When B2 CoGa (Pm-3m) is calculated with PBE, the near-Fermi-level density of states (DOS, window half-width ≈ 0.2 eV) is 0.622 states/eV per atom, the mean magnitude of the group velocity on the Fermi surface is 2.599 10⁵ m/s and the maximum local spin moment is 0.094 μ_B.
We ran LDA on CoNbSe4 (P-6m2) and found that its near-Fermi-level density of states (DOS, window half-width ≈ 0.2 eV) is 0.793 states/eV per atom.
When Cd2SeTe (P4/mmm) is calculated with PW91, the near-Fermi-level density of states (DOS, window half-width ≈ 0.2 eV) is 0.307 states/eV per atom and the mean magnitude of the group velocity on the Fermi surface is 4.799 10⁵ m/s.
When cubic Hf4CN3 (Pm-3m) is calculated with PBE, the near-Fermi-level density of states (DOS, window half-width ≈ 0.2 eV) is 0.262 states/eV per atom, the VRH shear modulus G is 174.4 GPa, the polycrystalline Young's modulus (Hill) is 429.0 GPa, the elastic modulus C11 is 570.5 GPa, the elastic modulus C12 is 112.2 GPa and the elastic modulus C44 is 145.1 GPa.
When trigonal Cr3AuZn2 (P-3m1) is calculated with PBEsol, the near-Fermi-level density of states (DOS, window half-width ≈ 0.2 eV) is 0.872 states/eV per atom, the degree of spin polarisation around EF is 28.57 % and the maximum local spin moment is 3.010 μ_B.
When hexagonal CoPtAl6 (P-6m2) is calculated with PBE, the near-Fermi-level density of states (DOS, window half-width ≈ 0.2 eV) is 0.379 states/eV per atom.
When NaYAsBr (P4/mmm) (-1% biaxial strain in the (001) plane) is calculated with PBEsol (remark: doubtful), the near-Fermi-level density of states (DOS, window half-width ≈ 0.2 eV) is 0.032 states/eV per atom.
When hexagonal MoNbTe4 (P-6m2) is calculated with LDA, the near-Fermi-level density of states (DOS, window half-width ≈ 0.2 eV) is 0.580 states/eV per atom.
When cubic ordered Ba0.75Ca0.25 (Fm-3m) is calculated with PBEsol, the near-Fermi-level density of states (DOS, window half-width ≈ 0.2 eV) is 1.407 states/eV per atom and the energy relative to the P63/mmc phase is -91.26 meV atom⁻¹.
When trigonal ordered In0.5Ga0.5AlSe3 (P-3m1) (+3% biaxial strain in the (10-10) plane) is calculated with vdW-DF-cx, the near-Fermi-level density of states (DOS, window half-width ≈ 0.2 eV) is 0.385 states/eV per atom.
When rhombohedral HTaS3 (R3m) (at 2 GPa) is calculated with r2SCAN, the near-Fermi-level density of states (DOS, window half-width ≈ 0.2 eV) is 0.370 states/eV per atom.
We ran vdW-DF-cx on rhombohedral HfZr2V2N5 (R-3m) and found that its near-Fermi-level density of states (DOS, window half-width ≈ 0.2 eV) is 0.511 states/eV per atom.
When tetragonal ZrNbN2 (P4/mmm) is calculated with PBEsol, the near-Fermi-level density of states (DOS, window half-width ≈ 0.2 eV) is 0.460 states/eV per atom and the mean magnitude of the group velocity on the Fermi surface is 7.992 10⁵ m/s.
We ran LDA on CsCl-type MgAu (at 15 GPa) and found that its near-Fermi-level density of states (DOS, window half-width ≈ 0.2 eV) is 0.260 states/eV per atom and its mean magnitude of the group velocity on the Fermi surface is 13.72 10⁵ m/s.
We ran r2SCAN on cubic LiIn (Fd-3m) and found that its near-Fermi-level density of states (DOS, window half-width ≈ 0.2 eV) is 0.139 states/eV per atom.
We ran LDA on hexagonal FeNbSe4 (P-6m2) and found that its near-Fermi-level density of states (DOS, window half-width ≈ 0.2 eV) is 0.729 states/eV per atom, its degree of spin polarisation around EF is -16.57 % and its maximum local spin moment is 1.524 μ_B.